First-principles data

Q: What does PET-OMAD-S (machine-learned potential) give for CdS (cadmium(II) sulfide) (F-43m) (on the lattice of CdSe)?
A: The longitudinal speed of sound in a polycrystal is 3.669 km/s, the transverse speed of sound in a polycrystal is 2.090 km/s and the elastic Debye temperature is 227.4 K.
In the lab, unstrained CdS (hexagonal, point group 6mm, P63mc) shows a transverse speed of sound of 1800 m/s (single crystal, shear mode). In the lab, unstrained CdS (wurtzite, P63mc) shows a longitudinal speed of sound of 4.24 km/s and a Debye temperature of 219 K (0 K).